Calculated properties

[r2SCAN+rVV10//rev-vdW-DF2] CN* dissociation to C* and N* on NiAl(100) terminated by Al (remark: not checked against measurements): reaction energy (each species adsorbed separately) = -1.33 eV